Calculated properties

| crystal | system | theory | remark | result |
|---|---|---|---|---|
| gas-phase reaction MoO$_2$I$_2$ + CH$_3$CH(CH$_3$)OH → MoO$_2$(CH$_3$CH(CH$_3$)O)I + HI | - | ωB97M-V//ωB97X-D3(BJ) | this method missed its lab check on transition metals' reaction enthalpies | molar reaction enthalpy Δ$_r$H at T = 298 K -8.0 kJ mol⁻¹; Gibbs free energy of reaction at 100 °C and 1 bar 2.5 kJ mol⁻¹; Gibbs free energy of reaction at 200 °C and 1 bar 5.7 kJ mol⁻¹; Gibbs free energy of reaction at 300 °C and 1 bar 9.0 kJ mol⁻¹; Gibbs free energy of reaction at 400 °C and 1 bar 12.3 kJ mol⁻¹ |
| gas-phase ligand-exchange reaction MoF$_5$ + TiCl$_4$ → MoClF$_4$ + TiCl$_3$F | - | PBE0-D3(BJ)//ωB97X-D3(BJ) | not checked against measurements | molar reaction enthalpy Δ$_r$H at T = 298 K -27.7 kJ mol⁻¹ |
| the gas-phase ligand exchange WOF4 + SiH3N(CH3)2 → WO(N(CH3)2)F3 + SiH3F | - | r2SCAN-D4//ωB97X-D3(BJ) | not checked against measurements | molar reaction enthalpy Δ$_r$H at T = 298 K -51.2 kJ mol⁻¹ |
| the gas-phase protolysis IrCl3 + HCOOH → Ir(HCOO)Cl2 + HCl | - | CCSD(T)//ωB97X-D3(BJ) | the same calculation in ωB97M-V missed its lab check on transition metals' reaction enthalpies; a large T1 diagnostic; strong spin-orbit coupling is left out | molar reaction enthalpy Δ$_r$H at T = 298 K -25.8 kJ mol⁻¹ |
| gas-phase reaction Al(CH$_3$CH(CH$_3$)O)(CH$_3$)$_2$ + O → Al(CH$_3$CH(CH$_2$)O)(CH$_3$)$_2$ + OH, an abstraction | - | PBE0-D3(BJ)//ωB97X-D3(BJ) | - | molar reaction enthalpy Δ$_r$H at T = 298 K -8.5 kJ mol⁻¹ |
| gas-phase protolysis MoHCp(CO)3 + HI → MoCpI(CO)3 + H2 | - | PBE0-D3(BJ)//ωB97X-D3(BJ) | the same calculation in ωB97M-V missed its lab check on transition metals' reaction enthalpies | molar reaction enthalpy Δ$_r$H at T = 298 K -60.6 kJ mol⁻¹ |
| gas-phase ligand-exchange reaction SiCl$_3$CH$_3$ + Al(CH$_3$)$_3$ → SiCl$_2$(CH$_3$)$_2$ + Al(CH$_3$)$_2$Cl | - | r2SCAN-D4//ωB97X-D3(BJ) | not checked against measurements | molar reaction enthalpy Δ$_r$H at T = 298 K -89.9 kJ mol⁻¹ |
| the gas-phase protolysis WOCl4 + HN(CH3)2 → WO(N(CH3)2)Cl3 + HCl | - | ωB97M-V//ωB97X-D3(BJ) | this method missed its lab check on transition metals' reaction enthalpies | molar reaction enthalpy Δ$_r$H at T = 298 K -29.6 kJ mol⁻¹; Gibbs free energy of reaction at 100 °C and 1 bar -25.3 kJ mol⁻¹; Gibbs free energy of reaction at 200 °C and 1 bar -23.7 kJ mol⁻¹; Gibbs free energy of reaction at 300 °C and 1 bar -22.2 kJ mol⁻¹; Gibbs free energy of reaction at 400 °C and 1 bar -20.7 kJ mol⁻¹ |
| gas-phase exchange reaction Sb(N(CH$_3$)$_2$)3 + SiH$_2$Cl$_2$ → Sb(N(CH$_3$)$_2$)2Cl + SiH$_2$ClN(CH$_3$)$_2$ | - | ωB97M-V//ωB97X-D3(BJ) | not checked against measurements | molar reaction enthalpy Δ$_r$H at T = 298 K -62.1 kJ mol⁻¹; Gibbs free energy of reaction at 100 °C and 1 bar -69.1 kJ mol⁻¹; Gibbs free energy of reaction at 200 °C and 1 bar -70.8 kJ mol⁻¹; Gibbs free energy of reaction at 300 °C and 1 bar -72.4 kJ mol⁻¹; Gibbs free energy of reaction at 400 °C and 1 bar -74.0 kJ mol⁻¹ |
| Rh(OH)$_2$Cl + H$_2$O → Rh(OH)$_3$ + HCl (gas-phase protonolysis) | - | r2SCAN-D4//ωB97X-D3(BJ) | the same calculation in ωB97M-V missed its lab check on transition metals' reaction enthalpies | molar reaction enthalpy Δ$_r$H at T = 298 K 44.0 kJ mol⁻¹ |
| gas-phase protolysis TaH2Cp2Cl + HCl → TaHCp2Cl2 + H2 | - | ωB97M-V//ωB97X-D3(BJ) | this method missed its lab check on transition metals' reaction enthalpies | molar reaction enthalpy Δ$_r$H at T = 298 K -74.2 kJ mol⁻¹; Gibbs free energy of reaction at 100 °C and 1 bar -66.0 kJ mol⁻¹; Gibbs free energy of reaction at 200 °C and 1 bar -64.0 kJ mol⁻¹; Gibbs free energy of reaction at 300 °C and 1 bar -62.2 kJ mol⁻¹; Gibbs free energy of reaction at 400 °C and 1 bar -60.5 kJ mol⁻¹ |
| gas-phase ligand-exchange reaction HfHF$_3$ + BH$_3$ → HfH$_2$F$_2$ + BH$_2$F | - | PBE0-D3(BJ)//ωB97X-D3(BJ) | not checked against measurements | molar reaction enthalpy Δ$_r$H at T = 298 K 78.9 kJ mol⁻¹ |
| gas-phase oxidative addition NbCp(CO)3 + CH3CH2I → Nb(C2H5)CpI(CO)3 | - | PW6B95-D3(BJ)//ωB97X-D3(BJ) | the same calculation in ωB97M-V missed its lab check on transition metals' reaction enthalpies | molar reaction enthalpy Δ$_r$H at T = 298 K -158.6 kJ mol⁻¹ |
| gas-phase oxidative addition Pt(CH3)2(cod) + H2S → PtH(CH3)2(cod)(SH) | cod: 1,5-cyclooctadiene | PBE0-D3(BJ)//ωB97X-D3(BJ) | the same calculation in ωB97M-V missed its lab check on transition metals' reaction enthalpies; the path may end in a higher isomer of the product | molar reaction enthalpy Δ$_r$H at T = 298 K 25.7 kJ mol⁻¹ |
| the gas-phase ligand exchange RhHCl2 + AlH3 → RhH2Cl + AlH2Cl | - | PBE0-D3(BJ)//ωB97X-D3(BJ) | not checked against measurements | molar reaction enthalpy Δ$_r$H at T = 298 K -126.8 kJ mol⁻¹ |
| gas-phase abstraction Ti(CH3)2Cp2 + OH → Ti(CH2)(CH3)Cp2 + H2O | - | PW6B95-D3(BJ)//ωB97X-D3(BJ) | the same calculation in ωB97M-V missed its lab check on transition metals' reaction enthalpies | molar reaction enthalpy Δ$_r$H at T = 298 K -86.9 kJ mol⁻¹ |
| the gas-phase protolysis Ta(CH3)3Cl2 + HCOOH → Ta(HCOO)(CH3)2Cl2 + CH4 | - | r2SCAN-D4//ωB97X-D3(BJ) | the same calculation in ωB97M-V missed its lab check on transition metals' reaction enthalpies | molar reaction enthalpy Δ$_r$H at T = 298 K -149.8 kJ mol⁻¹ |
| MoO$_2$BrF + HF → MoO$_2$F$_2$ + HBr (gas-phase protonolysis) | - | ωB97M-V//ωB97X-D3(BJ) | this method missed its lab check on transition metals' reaction enthalpies | molar reaction enthalpy Δ$_r$H at T = 298 K -0.8 kJ mol⁻¹; Gibbs free energy of reaction at 100 °C and 1 bar 0.5 kJ mol⁻¹; Gibbs free energy of reaction at 200 °C and 1 bar 0.8 kJ mol⁻¹; Gibbs free energy of reaction at 300 °C and 1 bar 1.2 kJ mol⁻¹; Gibbs free energy of reaction at 400 °C and 1 bar 1.6 kJ mol⁻¹ |
| the gas-phase ligand exchange NiCl2 + AlH(CH3)2 → NiHCl + Al(CH3)2Cl | - | r2SCAN-D4//ωB97X-D3(BJ) | not checked against measurements | molar reaction enthalpy Δ$_r$H at T = 298 K -17.3 kJ mol⁻¹ |
| oxidative addition reaction Pt(CH$_3$)$_2$(CO)$_2$ + Cl$_2$ → Pt(CH$_3$)$_2$Cl$_2$(CO)$_2$ in the gas phase | - | PBE0-D3(BJ)//ωB97X-D3(BJ) | the same calculation in ωB97M-V missed its lab check on transition metals' reaction enthalpies | molar reaction enthalpy Δ$_r$H at T = 298 K -140.9 kJ mol⁻¹ |
| SiH$_2$Cl$_2$ + PH$_3$ → PH$_2$SiHCl$_2$ + H$_2$ (gas-phase protonolysis) | - | CCSD(T)//ωB97X-D3(BJ) | - | molar reaction enthalpy Δ$_r$H at T = 298 K -8.5 kJ mol⁻¹ |
| the gas-phase protolysis SiH(CH3)3 + CH3SH → Si(CH3)3(SCH3) + H2 | - | CCSD(T)//ωB97X-D3(BJ) | - | molar reaction enthalpy Δ$_r$H at T = 298 K -53.6 kJ mol⁻¹ |
| the gas-phase protolysis Ta(CH3O)(CH3)3Cl + CH3OH → Ta(CH3O)2(CH3)3 + HCl | - | CCSD(T)//ωB97X-D3(BJ) | the same calculation in ωB97M-V missed its lab check on transition metals' reaction enthalpies | molar reaction enthalpy Δ$_r$H at T = 298 K 1.2 kJ mol⁻¹ |
| gas-phase ligand-exchange reaction ZrH$_2$Cl$_2$ + BH$_3$ → ZrH$_3$Cl + BH$_2$Cl | - | PBE0-D3(BJ)//ωB97X-D3(BJ) | not checked against measurements | molar reaction enthalpy Δ$_r$H at T = 298 K 117.1 kJ mol⁻¹ |
| gas-phase ligand-exchange reaction NbH$_2$Cl$_3$ + SiH$_4$ → NbH$_3$Cl$_2$ + SiH$_3$Cl | - | r2SCAN-D4//ωB97X-D3(BJ) | not checked against measurements | molar reaction enthalpy Δ$_r$H at T = 298 K 52.4 kJ mol⁻¹ |
| the gas-phase abstraction Cu(P(CH3)3)(acac) + H → Cu(P(CH2)(CH3)2)(acac) + H2 | acac: acetylacetonate | PBE0-D3(BJ)//ωB97X-D3(BJ) | the same calculation in ωB97M-V missed its lab check on transition metals' reaction enthalpies | molar reaction enthalpy Δ$_r$H at T = 298 K -16.6 kJ mol⁻¹ |
| GeCl$_2$F$_2$ + HF → GeClF$_3$ + HCl (gas-phase protonolysis) | - | PBE0-D3(BJ)//ωB97X-D3(BJ) | - | molar reaction enthalpy Δ$_r$H at T = 298 K 10.4 kJ mol⁻¹ |
| MoBr$_4$ + CH$_3$OH → Mo(CH$_3$O)Br$_3$ + HBr (gas-phase protonolysis) | - | ωB97M-V//ωB97X-D3(BJ) | this method missed its lab check on transition metals' reaction enthalpies | molar reaction enthalpy Δ$_r$H at T = 298 K 13.3 kJ mol⁻¹; Gibbs free energy of reaction at 100 °C and 1 bar 9.1 kJ mol⁻¹; Gibbs free energy of reaction at 200 °C and 1 bar 8.1 kJ mol⁻¹; Gibbs free energy of reaction at 300 °C and 1 bar 7.0 kJ mol⁻¹; Gibbs free energy of reaction at 400 °C and 1 bar 5.9 kJ mol⁻¹ |
| protolytic ligand exchange Al(CH$_3$CH(CH$_3$)O)(CH$_3$O)(CH$_3$) + CH$_3$OH → Al(CH$_3$CH(CH$_3$)O)(CH$_3$O)$_2$ + CH$_4$ in the gas phase | - | ωB97M-V//ωB97X-D3(BJ) | - | molar reaction enthalpy Δ$_r$H at T = 298 K -127.9 kJ mol⁻¹; Gibbs free energy of reaction at 100 °C and 1 bar -115.0 kJ mol⁻¹; Gibbs free energy of reaction at 200 °C and 1 bar -110.9 kJ mol⁻¹; Gibbs free energy of reaction at 300 °C and 1 bar -106.6 kJ mol⁻¹; Gibbs free energy of reaction at 400 °C and 1 bar -102.1 kJ mol⁻¹ |
| gas-phase reaction of CpMo(CO)2(allyl) with SiH$_2$Cl$_2$ to give CpMo(CO)2H and SiHCl$_2$CH$_2$CHCH$_2$ | - | PW6B95-D3(BJ)//ωB97X-D3(BJ) | not checked against measurements | molar reaction enthalpy Δ$_r$H at T = 298 K 133.1 kJ mol⁻¹ |
| vapor-phase ligand metathesis of RuCl4 with GeH4 giving RuHCl3 and GeH3Cl | - | PBE0-D3(BJ)//ωB97X-D3(BJ) | not checked against measurements; a ground state's spin is unsure | molar reaction enthalpy Δ$_r$H at T = 298 K -45.8 kJ mol⁻¹ |
| homogeneous gas reaction RhH(CO)$_4$ + SiHCl → Rh(SiH$_2$Cl)(CO)$_4$ (bond insertion) | - | CCSD(T)//ωB97X-D3(BJ) | the same calculation in ωB97M-V missed its lab check on transition metals' reaction enthalpies | molar reaction enthalpy Δ$_r$H at T = 298 K -238.6 kJ mol⁻¹ |